Simulation summary

crystal & case & method & remark & NQCC C_Q for ¹⁷O [MHz] \\
\hline
amorphous InGaZnO4 quenched at 270 K/ps & O atom (bonded to 1 In, 1 Ga and 1 Zn at 1.85 to 2.08 Å), sample 3, generated by quenching, no defect introduced & r2SCAN with semicore states & such values missed their lab check; a learned potential made the glass & 4.37 \\